First-principles data

Calculations on the (110) surface of Ta5Mn4Rh [P4/mmm] (8.5 Å film) with PBEsol yield a DOS within ~0.2 eV of EF of 0.908 states/eV per atom.

With PBEsol, we obtain for a neutral Ba self-interstitial (Baᵢ) in Ba-Ca-Pd compound BaCaPd₁₀ [Pmmm, no. 47] (24-atom supercell, elemental reference states) (remark: doubtful: two programs disagree under PBEsol) an energy of formation of 1.66 eV.

Calculations on a (311) thin film of Ir-Sn compound IrSn₂ (around 8 angstroms thick, outermost tin swapped out for gallium) with PBEsol yield a mean nearest-neighbour (NN) spacing of 2.535 Å, a vertical distance between the top and bottom atoms of 6.018 Å and a nearest-neighbour distance from a substitution site to the rest of the slab of 2.413 Å.

Calculations on Se substituting for P (9-fold site) in Mn3Ru3ZnP4 [P-6m2] (1 in 12) with r²SCAN yield a unit-cell edge length a of 7.163 Å, a cell length c of 3.359 Å, a mean dopant–neighbour distance over the 9 closest atoms of 2.558 Å and a relative change in volume per atom of 1.653 %.

Calculations on Se-site As (As_{Se}) in a sheet of HgTeSe₂ (site fraction 1/24) with HSE06 yield an ionization energy of 5.87 eV.

With r²SCAN, we obtain for the (11-20) surface of BaRuPtO6 [P312] (7.9 Å film) an ionization energy of 5.71 eV.

Calculations on the (11-20) surface of NbAuAl [P-6m2] (8.7 Å film) with MS-B86bl (remark: doubtful: the smearing may have much effect on the result) yield an electron work function of 4.50 eV.

Calculations on the (110) surface of Rh-Cu compound Rh₃Cu₄ [I4/mmm, no. 139] (thickness t = 9.4 Å) with SCAN+rVV10 yield an electron work function of 5.05 eV.

Calculations on the (100) surface of Ba-Ag-Sn compound BaAgSn [P4/nmm, no. 129] (thickness t = 4.9 Å) with PBEsol+SOC (remark: doubtful) yield a DOS within ~0.2 eV of EF of 0.594 states/eV per atom.

Calculations on a neutral Sr vacancy (V_{Sr}) in Ca₂SrTeO₆ [R3̄, no. 148] (40-atom simulation cell) with LDA yield a total spin moment ms of the cell of 0.002 Bohr magnetons and a maximum atom-resolved spin moment of 0.000 Bohr magnetons.

Calculations on a neutral Tl self-interstitial (Tlᵢ) in pseudo-hollandite Cr₅TlSe₈ (28-atom supercell, elemental reference states) with r²SCAN yield an energy of formation of 0.97 eV.

With PET-OMat-S (machine-learned potential), we obtain for Ag2Sn [I4/mmm] a ΔEf of 0.00 eV per atom.

Calculations on a neutral O vacancy (V_{O}) (site 7 of 8) in Sc₂GeO₅ [C2/c, no. 15] (48-atom simulation cell) with HSE06 yield an average displacement of first-nearest-neighbor atoms away from the defect site of 0.040 Å and a displacement d_max of the most displaced host atom of 0.044 Å.

Calculations on neutral antisite Cl on the Br sublattice (Cl_{Br}) in Cs₂BrClF₂ [I4mm, no. 107] (30-atom supercell, elemental reference states) with r²SCAN+D3(BJ)-ATM yield an energy of formation of 0.14 eV.

With r²SCAN, we obtain for a neutral Mo vacancy (V_{Mo}) (site 3 of 8) in molybdenum phosphide (Mo₈P₅) [Pm, no. 6] (Mo-rich environment, 26 atoms per supercell) an energy of formation of 1.63 eV.

With rev-vdW-DF2, we obtain for a nanosheet of W₂NbS₃Te₃ [Cm, no. 8] (thickness of 3 layers) (remark: doubtful) an electron work function of 4.99 eV.

With PBEsol, we obtain for scandium chromium oxide (ScCrO₄) [I4₁/amd, no. 141] a net magnetic moment μ of 0.16 μB per atom.

Calculations on lacunar spinel V₄GeSe₈(001) (thickness t = 10.0 Å) with PBEsol yield a DOS within ~0.2 eV of EF of 0.478 states/eV per atom, a spin polarization around the Fermi energy of -8.30 % and a maximum atom-resolved spin moment of 1.080 Bohr magnetons.

Calculations on a neutral Cl vacancy (site 1 of 2) in BaZnCl4 [Pbcn] (24-atom cell, from the pure elements) with PBEsol yield an energy of formation of 3.77 eV.

Calculations on a neutral Ba vacancy (next to 4 H) in Ba8Sb4OH2 [I4/mmm] (30-atom cell, from the pure elements) with PBEsol yield an energy of formation of 3.55 eV.

With GW (G₀W₀@r²SCAN), we obtain for B1 AlN a computed band gap of 6.70 eV. In the lab, AlN (wurtzite, P63mc) shows a band gap of 6.0 eV (300 K).

Calculations on P-site Te (Te_{P}) (next to 3 Al and 1 In) in AlIn₅P₂As₄ [P3m1, no. 156] (site fraction 1/8) with HSE06 (remark: doubtful: it includes the strain energy of another functional's geometry) yield an energy of substitution of 0.57 eV.

With HSE06, we obtain for the (10-11) surface of CoNi [R-3m] (8.5 Å film) (remark: doubtful: it includes the strain energy of another functional's geometry) a surface formation energy of 1.58 J m-2.

Calculations on the (112̄0) surface of sodium iridium sulfide (NaIrS₂) [P3̄m1, no. 164] (thickness t = 7.3 Å) with HSE06 (remark: doubtful: it includes the strain energy of another functional's geometry) yield a surface formation energy of 1.22 J m-2.

Calculations on Sb-site Ga (Ga_{Sb}) in gold antimonide (Au₃Sb₂) [R3̄m, no. 166] (site fraction 1/14) with r²SCAN yield a unit-cell edge length a of 4.001 Å, a cell length c of 24.03 Å, a mean dopant–neighbour distance over the 6 closest atoms of 2.701 Å and a relative change in volume per atom of -1.048 %.

With HSE06, we obtain for H₂CoSO₅ [C2/c, no. 15] a computed largest Eg near the Fermi energy of 4.774 eV, a computed energy of the lowest unoccupied state relative to the highest occupied state of 4.774 eV and a maximum atom-resolved spin moment of 2.756 Bohr magnetons.

With PBEsol, we obtain for a neutral Mo vacancy (V_{Mo}) (site 1 of 5) in Ta-W-Mo compound TaWMo₁₄ [P4/mmm, no. 123] (32-atom simulation cell) a DOS within ~0.4 eV of EF of 0.612 states/eV per atom.

With r²SCAN, we obtain for Sn-site Cd (Cd_{Sn}) (site 2 of 3) in Mg-Pd-Sn compound Mg₄Pd₂Sn₅ [P2/m, no. 10] (site fraction 1/15) a DOS within ~0.4 eV of EF of 0.321 states/eV per atom.

Calculations on a neutral Na vacancy (V_{Na}) (site 2 of 2) in sodium cadmium lead oxide (Na₂CdPbO₄) [P2/m, no. 10] (32-atom supercell, elemental reference states) with HSE06 (remark: doubtful: it includes the strain energy of another functional's geometry) yield an energy of formation of 4.35 eV.

Calculations on Ga substituting for C (site 1 of 3) in B4C [Cm] (1 in 12) with r²SCAN yield a unit-cell edge length a of 8.769 Å, a cell parameter along the b axis of 5.626 Å, a cell length c of 5.208 Å, a mean dopant–neighbour distance over the 6 closest atoms of 2.041 Å and a relative change in volume per atom of 3.130 %.

With HSE06, we obtain for a neutral Ge vacancy (site 3 of 3) in Pd2Ni12Ge7 [P-6] (42-atom cell, from the pure elements) (remark: doubtful: it includes the strain energy of another functional's geometry) an energy of formation of 2.99 eV.

With PBEsol, we obtain for Hf2Zr3C5 [C2/m] a ΔEf of -0.96 eV per atom.